Computed values

Crystal & Space group & Functional & Density [g/cm³] & Energy above competing phases [meV/atom] \\
\hline
rhombohedral Nd$_3$BiO$_6$ & R-3, rhombohedral & DFT-r2SCAN & 7.10 & 58 \\